First-principles data

According to r²SCAN+rVV10, one H2 molecule on free-standing graphene with a 16-atom hole (four rings, fused as in pyrene) whose 10 rim atoms are replaced by O (remark: r2SCAN+rVV10 missed its lab check on the few such cases measured; only a gas that has settled in a well meets a barrier) has a potential energy at the permeation saddle point relative to infinite gas–sheet separation of -0.021 eV.